Simulation summary

We ran DFT (PBE) on Pb2Si4C3Ge3 (space group P3m1) and found that its density of electronic states g(E) within roughly 0.4 eV on either side of the Fermi level is 0.129 states/eV per atom. When Al2B2N3As (space group P3m1) (on the lattice of Al2B2N3P) is calculated with PBE+D3, the density of electronic states g(E) within roughly 0.4 eV on either side of the Fermi level is 0.097 states/eV per atom. We ran DFT (PBEsol) on Ge2Au2Te5 (space group P-3m1) (P-3m1 order with 29% unlike pairs) and found that its density of electronic states g(E) within roughly 0.4 eV on either side of the Fermi level is 0.430 states/eV per atom. When S2 Se1 Sn2 Te1 (space group P3m1, trigonal) is calculated with PBE+D3(BJ), the density of electronic states g(E) within roughly 0.4 eV on either side of the Fermi level is 0.259 states/eV per atom.